Calculated properties

Calculations on the reaction Si-O + HBr → Si-Br + H-O of one molecule with one Si-O bond in amorphous SiO2 with one OH group per six Si atoms (Si36O75H6 model) (typical-bond average, N = 3) with PBE0-D3(BJ) on r2SCAN+rVV10 geometries (remark: barely checked against measurements; the glass is a bond-switching model; probably about 0.2 eV too low, to judge by coupled cluster on molecules; at some sites the attacked bond doesn't fully break; at some sites a higher saddle may lie on the way) yield a transition-state energy relative to the gas-phase molecule and pristine glass of 1.82 eV and an ETS − E(lowest state of the molecule beside the bond) of 1.76 eV.
With r2SCAN on r2SCAN+rVV10 geometries, we obtain for the reaction Ge-S + NH3 → Ge-NH2 + H-S of one molecule with one Ge-S bond in GeS2 in non-crystalline form (one representative site, d(Ge–S) = 2.21 Å, ∠Ge–S–Ge = 99°, attacked Ge bound to 4 S, leaving S to 2 Ge) (remark: barely checked against measurements; a learned potential made the glass; probably about 0.2 eV too low, to judge by coupled cluster on molecules) a transition-state energy relative to the gas-phase molecule and pristine glass of 1.23 eV and an ETS − E(lowest state of the molecule beside the bond) of 1.70 eV.
With rev-vdW-DF2 on r2SCAN+rVV10 geometries, we obtain for the reaction Hf-O + H2 → Hf-H + H-O of one molecule with one Hf-O bond in Hf2Si2O5N2 in non-crystalline form (typical-bond average, N = 3) (remark: barely checked against measurements; a learned potential made the glass; probably about 0.2 eV too low, to judge by coupled cluster on molecules; the search is unsure in glasses with a metal; at some sites the attacked bond doesn't fully break) a transition-state energy relative to the gas-phase molecule and pristine glass of 2.06 eV.
Calculations on the reaction Si-Si + H2S → Si-SH + H-Si of one molecule with one Si-Si bond in hydrogenated amorphous silicon, with 10% H (modelled as H12Si108) (mean over 3 typical bonds) with rev-vdW-DF2 on r2SCAN+rVV10 geometries (remark: barely checked against measurements; a learned potential made the glass; some cells of the glass have a lower form; probably about 0.2 eV too low, to judge by coupled cluster on molecules; many such bonds gave no path; at some sites the attacked bond doesn't fully break) yield a transition-state energy relative to the gas-phase molecule and pristine glass of 1.79 eV.
With r2SCAN+rVV10, we obtain for the reaction Ge-Ge + H2 → Ge-H + H-Ge of one molecule with one Ge-Ge bond in amorphous GeSe (at one 2.65 Å bond picked for a low transition state, with the attacked Ge bonded to 2 Se and 2 Ge, and the leaving Ge to 2 Se and 2 Ge at angles of 92°, 114° and 116° to the bond) (remark: barely checked against measurements; a learned potential made the glass; probably about 0.2 eV too low, to judge by coupled cluster on molecules) a transition-state energy relative to the gas-phase molecule and pristine glass of 1.21 eV and an ETS − E(lowest state of the molecule beside the bond) of 0.99 eV.
With r2SCAN on r2SCAN+rVV10 geometries, we obtain for the reaction La-O + CH3OH → La-OCH3 + H-O of one molecule with one La-O bond in LaAlO3 in non-crystalline form (reaction at one typical 2.64 Å bond, where the attacked La has 7 O ligands and the departing O binds 2 Al and 1 La at 92° and 113° to that bond) (remark: barely checked against measurements; a learned potential made the glass; other bonds change too; probably about 0.2 eV too low, to judge by coupled cluster on molecules; the search is unsure in glasses with a metal; the attacked bond doesn't fully break) a transition-state energy relative to the gas-phase molecule and pristine glass of 2.64 eV and an ETS − E(lowest state of the molecule beside the bond) of 0.45 eV.
Calculations on the reaction Na-O + H2 → Na-H + H-O of one molecule with one Na-O bond in Na2Si2O5 in non-crystalline form (one representative site: d(Na–O) = 2.23 Å, attacked Na neighbors 5 O, leaving O neighbors 1 Si + 3 Na, ∠Na–O–X = 97°, 97°, 134° from this bond) with r2SCAN on r2SCAN+rVV10 geometries (remark: barely checked against measurements; a learned potential made the glass; other bonds change too; probably about 0.2 eV too low, to judge by coupled cluster on molecules; the search is unsure in glasses with a metal; the attacked bond doesn't fully break) yield a transition-state energy relative to the gas-phase molecule and pristine glass of 1.92 eV and an ETS − E(lowest state of the molecule beside the bond) of 1.99 eV.
With r2SCAN+rVV10, we obtain for the etch step (*O)2(*SiCl)SiCl + Cl(g) → (*O)(*SiCl)SiCl2 + *O• (Cl• breaking the Si-O back bond, from the Si side; O inserted in two of its back bonds) on (2×1)-reconstructed Si(100) carrying one Cl on every dimer atom (simulation cell with a 1.18 nm² cross-section parallel to the surface) (remark: this method missed its lab check on barriers; a lower path may exist; any barrier to the etchant's arrival is left out; its electronic state is in doubt; other bonds change too; semilocal DFT tends to lower or remove radicals' barriers; the saddle covers only a later part of the step; without the halogen atom's spin-orbit coupling) an ETS relative to the separated reactants of -0.78 eV.
With r2SCAN+rVV10, we obtain for the reaction N2H4(g) → N2H3* + H* (dissociative adsorption; N2H3 goes to the In rest atom and H to the In adatom) at an adatom and the nearest rest atom (bare In and bare In) on clean In-adatom InN(0001)-(2×2) surface (cell cross-section 1.30 nm² parallel to the surface) (remark: this method missed its lab check on barriers; its electronic state is in doubt) a TS energy vs. separated reactants of -0.32 eV and a backward reaction barrier of 0.87 eV.
Calculations on the reaction O-H* + InMe3 → O-InMe2* + CH4 (first ligand exchange) on hydroxylated m-HfO2 ((-111)) with surface densities of 2.3 terminal OH, 2.3 bridging OH and 2.3 H2O per nm² (cell cross-section 1.31 nm² parallel to the surface) with HSE06-D3(BJ)//r2SCAN+rVV10 (remark: r2SCAN+rVV10 missed its lab check on barriers) yield a TS energy vs. separated reactants of -0.46 eV and a reverse barrier height with respect to the products in their adsorbed state of 2.00 eV.
With PBE0-D3(BJ) on r2SCAN+rVV10 geometries, we obtain for the reaction La-O + H2S → La-SH + H-O of one molecule with one La-O bond in La2Si2O7 in non-crystalline form (minimum from a search over such bonds) (remark: barely checked against measurements; a learned potential made the glass; probably about 0.2 eV too low, to judge by coupled cluster on molecules; the search is unsure in glasses with a metal; the molecule may have easier ways to react; the attacked bond doesn't fully break) a transition-state energy relative to the gas-phase molecule and pristine glass of -0.53 eV.
Calculations on the reaction Ge-O + HCl → Ge-Cl + H-O of one molecule with one Ge-O bond in GeO2 in non-crystalline form (one representative site, d(Ge–O) = 1.74 Å, ∠Ge–O–Ge = 126°, attacked Ge bound to 4 O, leaving O to 2 Ge) with r2SCAN on r2SCAN+rVV10 geometries (remark: barely checked against measurements; a learned potential made the glass; probably about 0.2 eV too low, to judge by coupled cluster on molecules; the highest of 2 saddles; the attacked bond doesn't fully break) yield a transition-state energy relative to the gas-phase molecule and pristine glass of 0.95 eV and an ETS − E(lowest state of the molecule beside the bond) of 0.87 eV.
With r2SCAN+rVV10, we obtain for the reaction W-O + HCl → W-Cl + H-O of one molecule with one W-O bond in WO3 in non-crystalline form (typical-bond average, N = 3) (remark: barely checked against measurements; a learned potential made the glass; its cells are open ones, with large voids; probably about 0.2 eV too low, to judge by coupled cluster on molecules; the search is unsure in glasses with a metal; at some sites the attacked bond doesn't fully break) a transition-state energy relative to the gas-phase molecule and pristine glass of 0.52 eV.
Calculations on the reaction O-H* + WF6 → O-WF5* + HF (first ligand exchange) on (0001)-oriented beta-Si3N4 with surface concentrations of 6.0 OH/nm2 and 6.0 NH/nm2 (calculated in a cell of 1.50 square nanometers) with rev-vdW-DF2//r2SCAN+rVV10 (remark: r2SCAN+rVV10 missed its lab check on barriers; a lower path may exist) yield an energy of the transition state with respect to the infinitely separated reactants of 0.68 eV and a back-reaction barrier from the surface-bound products of 0.83 eV.
Calculations on the reaction Mg-O-H* + AlMe3 → Mg-O-AlMe2* + CH4 (next cycle's ligand exchange; following O-H* + MgCp2 → O-Mg(C5H5)* + CpH and then O-Mg(C5H5)* + H2O → O-Mg(OH)* + CpH; the grafted Mg is bonded to two O and one OH of the surface) on α-cristobalite SiO2(101) with 4.9 single silanols per nm² (1.63 nm² cell) with r2SCAN+rVV10 (remark: this method missed its lab check on barriers; the reference surface relaxed to a lower form; the starting fragment isn't quite the equation's; the surface rearranged as it relaxed) yield an energy of the transition state with respect to the infinitely separated reactants of -0.44 eV and a back-reaction barrier from the surface-bound products of 1.20 eV.
Calculations on the reaction Si-N + H2 → Si-H + H-N of one molecule with one Si-N bond in a-SiCN:H with 21 at.% H (modeled as Si46N32C26H28) (single bond of length 1.94 Å chosen for a low saddle-point energy, nearest neighbours 2 N and 2 C for the attacked Si and 3 Si for the leaving N, angles to the bond at the latter 103° and 144°) with rev-vdW-DF2 on r2SCAN+rVV10 geometries (remark: barely checked against measurements; the glass is a bond-switching model; this glass's gap and easiest reactions may be those of defects; probably about 0.2 eV too low, to judge by coupled cluster on molecules) yield a transition-state energy relative to the gas-phase molecule and pristine glass of 1.30 eV and an ETS − E(lowest state of the molecule beside the bond) of 0.87 eV.
With r2SCAN+rVV10, we obtain for the reaction B-O + CH3OH → B-OCH3 + H-O of one molecule with one B-O bond in borophosphosilicate glass with three B and two P to 14 Si (modelled as Si28B6P4O75) (mean over 3 typical bonds) (remark: barely checked against measurements; the glass is a bond-switching model; probably about 0.2 eV too low, to judge by coupled cluster on molecules; at some sites the attacked bond doesn't fully break; at some sites the energy may include a settling of the glass) a transition-state energy relative to the gas-phase molecule and pristine glass of 1.19 eV.
With PBE0-D3(BJ) on r2SCAN+rVV10 geometries, we obtain for the reaction Y-O + NH3 → Y-NH2 + H-O of one molecule with one Y-O bond in Y2Si2O7 in non-crystalline form (reaction at one typical 2.37 Å bond, where the attacked Y has 7 O ligands and the departing O binds 1 Si and 2 Y at 87° and 129° to that bond) (remark: barely checked against measurements; a learned potential made the glass; other bonds change too; probably about 0.2 eV too low, to judge by coupled cluster on molecules; the search is unsure in glasses with a metal; the attacked bond doesn't fully break) a transition-state energy relative to the gas-phase molecule and pristine glass of 2.28 eV and an ETS − E(lowest state of the molecule beside the bond) of 0.63 eV.
With rev-vdW-DF2 on r2SCAN+rVV10 geometries, we obtain for the reaction Si-O + HF → Si-F + H-O of one molecule with one Si-O bond in CaMgSi2O6 in non-crystalline form (attack at Si with 4 O nearest neighbors, breaking a typical 1.67 Å bond to O, which has 2 Si and 1 Ca neighbors and bond angles of 88° and 111° with that bond) (remark: barely checked against measurements; a learned potential made the glass; other bonds change too; probably about 0.2 eV too low, to judge by coupled cluster on molecules; the search is unsure in glasses with a metal) a transition-state energy relative to the gas-phase molecule and pristine glass of 0.56 eV.
With rev-vdW-DF2//r2SCAN+rVV10, we obtain for the ligand transfer F* + TiCl4 → Cl* + TiFCl3, which hands Cl to a top Zr atom (originally bonded to 5 F and 3 O; already with 2 Cl in place of as many F) on fluorinated monoclinic ZrO2(-111), with 18.0 F per nm² (1.33 nm² cell) (remark: r2SCAN+rVV10 missed its lab check on barriers; a lower path may exist; other bonds change too; the products lie above the transition state; the saddle covers only part of the step; the starting surface has a lower form; the surface is metastable, as it has a lower form) an ETS relative to the separated reactants of -0.07 eV.
With r2SCAN+rVV10, we obtain for the reaction Si-Si + NH3 → Si-NH2 + H-Si of one molecule with one Si-Si bond in non-crystalline SiOₓ of composition x = 1.75 (Si40O70 cell) (minimum from a search over such bonds) (remark: barely checked against measurements; the glass is a bond-switching model; probably about 0.2 eV too low, to judge by coupled cluster on molecules) a transition-state energy relative to the gas-phase molecule and pristine glass of 1.32 eV.
With r2SCAN+rVV10, we obtain for the reaction Zn-O + H2O → Zn-OH + H-O of one molecule with one Zn-O bond in ZnSnO3 in non-crystalline form (at one 2.01 Å bond chosen for a low-lying TS, where the attacked Zn has 4 O neighbors and the leaving O has 2 Sn and 1 Zn, at 98° and 132° to the bond) (remark: barely checked against measurements; a learned potential made the glass; other bonds change too; probably about 0.2 eV too low, to judge by coupled cluster on molecules; the search is unsure in glasses with a metal; includes a lasting rearrangement of the glass) a transition-state energy relative to the gas-phase molecule and pristine glass of -0.07 eV.
Calculations on the reaction Si-C + HCl → Si-Cl + H-C of one molecule with one Si-C bond in a-SiC:H (42 at.% H, Si40C44H60) (one representative site: d(Si–C) = 1.92 Å, attacked Si neighbors 4 C, leaving C neighbors 2 H + 2 Si, ∠Si–C–X = 103°, 109°, 120° from this bond) with rev-vdW-DF2 on r2SCAN+rVV10 geometries (remark: barely checked against measurements; the glass is a bond-switching model; probably about 0.2 eV too low, to judge by coupled cluster on molecules) yield a transition-state energy relative to the gas-phase molecule and pristine glass of 2.72 eV and an ETS − E(lowest state of the molecule beside the bond) of 0.38 eV.
Calculations on the reaction As-As + HF → As-F + H-As of one molecule with one As-As bond in As2Se3 in non-crystalline form (at one 2.57 Å bond picked for a low product, with the attacked As bonded to 2 Se and 1 As, and the leaving As to 2 Se and 1 As at angles of 97° and 98° to the bond) with r2SCAN+rVV10 (remark: barely checked against measurements; a learned potential made the glass; other bonds change too; probably about 0.2 eV too low, to judge by coupled cluster on molecules; a higher saddle may lie on the way) yield a transition-state energy relative to the gas-phase molecule and pristine glass of 1.46 eV and an ETS − E(lowest state of the molecule beside the bond) of 1.79 eV.
With r2SCAN+rVV10, we obtain for the reaction Si-C + HCl → Si-Cl + H-C of one molecule with one Si-C bond in Si40O40N18C10H14 model of amorphous SiOCN with 11 at.% hydrogen (one typical bond, r(Si–C) = 2.02 Å, CN(attacked Si) = 2 O + 2 C, CN(leaving C) = 4 Si, θ at C = 100°, 110°, 122° relative to the bond) (remark: barely checked against measurements; the glass is a bond-switching model; other bonds change too; probably about 0.2 eV too low, to judge by coupled cluster on molecules; the highest of 2 saddles) a transition-state energy relative to the gas-phase molecule and pristine glass of 1.73 eV and an ETS − E(lowest state of the molecule beside the bond) of 2.16 eV.
With r2SCAN+rVV10, we obtain for the reaction O-H* + Si2Cl6 → O-Si(SiCl3)Cl2* + HCl (first ligand exchange; SiCl3 = trichlorosilyl) on GaN(0001) with a 3:1 OH:H2O termination of the top-layer Ga atoms (cell cross-section 1.05 nm² parallel to the surface) (remark: this method missed its lab check on barriers; the polar slab has an unscreened field) a TS energy vs. separated reactants of 0.05 eV and an overall barrier height, largest energy difference between any state and a later, higher one, counting desorption of 0.82 eV.
With r2SCAN on r2SCAN+rVV10 geometries, we obtain for the reaction Ta-O + H2S → Ta-SH + H-O of one molecule with one Ta-O bond in amorphous Ta2O5 (at one 1.94 Å bond picked for a low product, with the attacked Ta bonded to 6 O, and the leaving O to 2 Ta at an angle of 133° to the bond) (remark: barely checked against measurements; a learned potential made the glass; other bonds change too; probably about 0.2 eV too low, to judge by coupled cluster on molecules; the search is unsure in glasses with a metal; the attacked bond doesn't fully break; a higher saddle may lie on the way) a transition-state energy relative to the gas-phase molecule and pristine glass of 4.18 eV.
Calculations on the reaction Y-O + NH3 → Y-NH2 + H-O of one molecule with one Y-O bond in Y2O3 in non-crystalline form (minimum from a search over such bonds) with r2SCAN+rVV10 (remark: barely checked against measurements; a learned potential made the glass; probably about 0.2 eV too low, to judge by coupled cluster on molecules; the search is unsure in glasses with a metal; the attacked bond doesn't fully break) yield a transition-state energy relative to the gas-phase molecule and pristine glass of -0.21 eV.